Calculated properties

Calculations on AlHf4N2S in P-6m2 with r²SCAN yield a PDOS(E_F) of aluminum 3p orbitals per eV per atom of Al of 0.15, a PDOS(E_F) of hafnium 5d orbitals per eV per atom of Hf of 0.48, a PDOS(E_F) of nitrogen 2p orbitals per eV per atom of N of 0.080 and a PDOS(E_F) of sulfur 3p orbitals per eV per atom of S of 0.042. With r2SCAN+rVV10, we obtain for Bi3AsTe2 in C2/c a theoretical bandgap energy of 0.00 eV. Calculations on In4AtBr3 in Cmmm with r2SCAN+rVV10 yield an electron density-of-states effective mass of 0.34 m_e, a conduction-band effective DOS at 300 K of 5.1e+18 cm^-3, an E_CB2 − E_CB1 of 0.08 eV, an effective hole mass of 0.24 m_e, a hole DOS effective mass of 0.32 m_e and a valence band effective density of states N_v at 300 K of 4.5e+18 cm^-3. Calculations on Mg2Pt8As in P4/mmm with r²SCAN yield a platinum 5d occupation number per atom of 9.0, a barycentre of the filled part of the Pt 5d band referenced to the Fermi energy of -3.27 eV, an arsenic 4s occupation number per atom of 1.6, a barycentre of the filled part of the As 4s band referenced to the Fermi energy of -12.47 eV, an arsenic 4p occupation number per atom of 3.5 and a barycentre of the filled part of the As 4p band referenced to the Fermi energy of -5.45 eV.